First-principles data

hybrid DFT (HSE06) gives ZnMnSnO4 [P4_122, no. 91] a calculated E_gap of 1.89 eV.
hybrid DFT (HSE06) predicts that CrVO4-type VPO4 [Cmcm, no. 63] has a calculated E_gap of 3.18 eV.
hybrid DFT (HSE06) predicts that Cs4TeSe [P4/mmm, no. 123] has a calculated E_gap of 2.63 eV.
hybrid DFT (HSE06) predicts that Fr3Am2Cl8 [P-1, no. 2] has a calculated E_gap of 0.15 eV.
hybrid DFT (HSE06) predicts that RbGeClF2 [P2_1/m, no. 11] has a calculated E_gap of 4.45 eV.
hybrid DFT (HSE06) gives CsCeTa2O7 [P4/mmm, no. 123] a calculated E_gap of 2.81 eV.
DFT (r2SCAN) gives SrZrSi2O7 [C2, no. 5] a calculated E_gap of 5.26 eV.
hybrid DFT (HSE06) gives NaLiMnSe3 [P21/m] a calculated E_gap of 0.00 eV.
hybrid DFT (HSE06) gives ZrI2Cl [Amm2, no. 38] a calculated E_gap of 0.74 eV.
hybrid DFT (HSE06) predicts that SrMgNiH4 [P2_13, no. 198] has a calculated E_gap of 2.80 eV.
hybrid DFT (HSE06) predicts that MgCoFe4O8 [R3m] has a calculated E_gap of 2.08 eV.
r²SCAN+rVV10 predicts that KPbPuCl6 [P4_2nm, no. 102] has a calculated E_gap of 1.13 eV.